[MACE-MPA-0 (machine-learned potential)] Li3Nb4 (P6/mmm) (remark: doubtful: the cell is unstable against strain in DFT): shear modulus (Hill average) = 29.11 GPa, Young's modulus (Hill average) = 78.09 GPa, elastic constant C11 = 120.2 GPa, elastic constant C12 = 77.05 GPa, elastic constant C13 = 47.94 GPa, elastic constant C33 = 152.4 GPa
[PET-OMat-S (machine-learned potential)] hexagonal perovskite Ta4Ba5O15: lowest optical phonon at the zone centre (negative if imaginary) = 58.45 cm⁻¹
[PET-MAD-S 1.6 (machine-learned potential)] AuAgLa2 (Amm2): shear modulus (Hill average) = 14.19 GPa, Young's modulus (Hill average) = 39.25 GPa, Poisson's ratio (Hill average) = 0.383, longitudinal speed of sound in a polycrystal = 2.947 km/s, transverse speed of sound in a polycrystal = 1.283 km/s, elastic Debye temperature = 142.0 K
[SCAN] CuRuMgSi (F-43m): volume = 13 Å³ per atom